YScN2 in Pmm2, neutral Sc vacancy (site 2 of 4), 32-atom cell, from the pure elements
functional: DFT-PBEsol
remark: doubtful
formation energy: 9.23 eV

Cd5Zn2STe6 in P1, neutral S interstitial, 28-atom cell, from the pure elements
functional: MACE-MPA-0+D3(BJ) (machine-learned potential)
formation energy: 0.76 eV

YCuSe2 in P21/c, neutral Li interstitial, 32-atom cell, from the pure elements
functional: DFT (LDA)
remark: doubtful: it includes the strain energy of another functional's geometry
formation energy: -0.27 eV

MgGaSnN3 in Cc, neutral Mg-on-Sn antisite defect, 36 atoms per supercell, pure elements as reference
functional: MS-B86bl
remark: doubtful: it includes the strain energy of another functional's geometry
formation energy: 1.58 eV

ScVPd14 in P4/mmm, neutral Pd vacancy defect (site 1 of 5), 32 atoms per supercell, pure elements as reference
functional: DFT-PBEsol
formation energy: 1.69 eV

WSeTe in Pmmn, neutral Se-on-Te antisite, 24-atom cell, from the pure elements
functional: MACE-MPA-0 (machine-learned potential)
remark: doubtful: it includes the strain energy of another functional's geometry
formation energy: -0.73 eV

TiMnGaC in P-6m2, neutral Ti vacancy defect, 32 atoms per supercell, pure elements as reference
functional: DFT-HSE06
remark: doubtful: it includes the strain energy of another functional's geometry
formation energy: 3.92 eV

PbReF6 in R-3, neutral F interstitial, 32-atom cell, from the pure elements
functional: DFT (LDA)
remark: doubtful: it includes the strain energy of another functional's geometry
formation energy: -3.27 eV